Computed values

## Li2MgZnN2 (R3m), (11-20) surface, 3.5 Å film
DFT-PBEsol results
electron affinity χ: 2.34 eV

## Ga2Al3N5 (R3m), neutral N vacancy (site 5 of 5), 40-atom cell, from the pure elements
DFT-r2SCAN results
E_form: 5.79 eV

## Mg3CdZn2Se6 (Cm), P substituting for Se (site 2 of 6), 1 in 18
mBJ results
cell spin magnetic moment: 1 Bohr magnetons
maximum local spin moment: 0.334 Bohr magnetons

## Ir4Zn5, (110) film, about 11 Å thick ({100} on the underlying cubic axes), with Li for the outermost Zn
DFT-r2SCAN results
vacuum work function: 4.48 eV

## Sn5SSe4 (I4/mmm), (110) surface, 11.8 Å film
DFT-PBEsol results
computed direct band gap: 0.385 eV

## (001)-oriented Hf4NbN4 surface (#87), 4.5 Å slab
HSEsol results
density of electronic states g(E) within roughly 0.2 eV on either side of the Fermi level: 0.464 states/eV per atom

## Sr2CoPtO6 (#87)
DFT-r2SCAN results
remark: doubtful: it relaxed to a cell whose proportions differ from the given one's by over 8%
E_form: -1.81 eV/atom

## KNa3H4S4 (#1)
evGW0@r2SCAN results
strong optical absorption onset E_onset at 10 μm⁻¹: 6.828 eV
R(589 nm): 4.827 %
refractive index n (λ = 589 nm): 1.563
extinction coefficient at 589 nm: 0.000
refractive index n (λ = 193 nm): 1.861
extinction coefficient at 193 nm: 0.136

## AgHg2AlTe4 (#121)
BLYP results
single-crystal elastic constant C33: 40.19 GPa
single-crystal elastic constant C44: 18.75 GPa
Poisson's ratio (Voigt–Reuss–Hill average): 0.303

## CaIn3Bi2 (C2/c), (110) surface, 11.2 Å film
DFT-PBEsol results
density of electronic states g(E) within roughly 0.2 eV on either side of the Fermi level: 0.366 states/eV per atom

## CaLaCd2 (Fm-3m)
AM05 results
density of electronic states g(E) within roughly 0.4 eV on either side of the Fermi level: 0.694 states/eV per atom

## AgInSe2 (#166), cobalt-for-indium substitution (Co_In), substitution level 1/7
DFT-PBEsol results
ΔE_sub: 0.88 eV

## orthorhombic Cu2GeSe3 (Imm2), As substituting for Se (next to 3 Cu and 1 Ge), 1 in 15
SG4 results
density of electronic states g(E) within roughly 0.4 eV on either side of the Fermi level: 0.248 states/eV per atom

## SrCu3O4 (#65)
PBE0-1/3 results
remark: doubtful
computed largest spacing between adjacent energy levels near the Fermi level: 4.801 eV
computed electronic gap between occupied and empty levels: 4.801 eV
maximum local spin moment: 0.700 Bohr magnetons

## Hf2Ti2VSe10, sheet
rMS-RPBEl results
density of electronic states g(E) within roughly 0.4 eV on either side of the Fermi level: 0.261 states/eV per atom
spin polarisation near the Fermi level: 50.61 %
maximum local spin moment: 1.367 Bohr magnetons

## Pt2PdGe (#69), silver-for-platinum substitution (Ag_Pt) (13-fold site), substitution level 1/16
DFT-PBEsol results
ΔE_sub: 0.60 eV

## (010)-oriented FeBi2HfO6 surface (#14), 9.0 Å slab
DFT-PBEsol results
net spin moment: 0.40 μB per atom

## NaSr3PbB3N6 (#166)
PET-OMAD-S (machine-learned potential) results
K_0: 75 GPa

## (010)-oriented ZrNiGe surface (#62), 3.9 Å slab
DFT-r2SCAN results
specific surface energy: 2.01 J m-2

## A15 Mo3Ir, lead-for-iridium substitution (Pb_Ir), 6.25% Pb doping
DFT-PBEsol results
density of electronic states g(E) within roughly 0.4 eV on either side of the Fermi level: 1.066 states/eV per atom

## (110)-oriented Pt2Au surface (#139), 9.9 Å slab
vdW-DF-cx results
vacuum work function: 5.75 eV

## TaMn2B4 (Immm), (010) surface, 6.2 Å film
DFT-HSE06 results
computed bandgap: 0.00 eV

## Mg3La3Ir2Au (#189)
DFT-r2SCAN results
density of electronic states g(E) within roughly 0.2 eV on either side of the Fermi level: 0.679 states/eV per atom

## TiCuAl4 (#139), hafnium-for-titanium substitution (Hf_Ti), substitution level 1/4
DFT-HSE06 results
density of electronic states g(E) within roughly 0.4 eV on either side of the Fermi level: 0.582 states/eV per atom

## Co2Ga2Sn (P-3m1), (0001) surface, 4.9 Å film
DFT-PBEsol results
density of electronic states g(E) within roughly 0.2 eV on either side of the Fermi level: 0.641 states/eV per atom

## Cs3PtH5 (#127)
DFT-r2SCAN results
computed largest spacing between adjacent energy levels near the Fermi level: 2.424 eV
computed electronic gap between occupied and empty levels: 2.424 eV

## (110)-oriented YMnAu4 surface (#123), 7.5 Å slab
DFT-PBEsol results
net spin moment: 0.70 μB per atom

## (001)-oriented ordered Ge0.6Si0.4 surface (#141), 13.9-Å-thick slab passivated with hydrogen
DFT-PBEsol results
electron affinity χ: 3.88 eV

## ordered PtS0.75Se1.25, sheet
HISS results
remark: doubtful
VBM depth below vacuum: 6.39 eV

## MoIr3 (#194), indium-for-molybdenum substitution (In_Mo), 16.7% In doping
r2SCAN+rVV10 results
density of electronic states g(E) within roughly 0.4 eV on either side of the Fermi level: 0.494 states/eV per atom

## Rb4AuBr3 (#65), neutral bromine vacancy defect (v_Br) (site 2 of 2), 32-atom host supercell, chemical potentials taken from the elemental phases
DFT-r2SCAN results
E_form: 4.37 eV

## ScRu2Bi (Fm-3m)
mBEEF results
remark: doubtful: it includes the strain energy of another functional's geometry
E_form: -0.38 eV/atom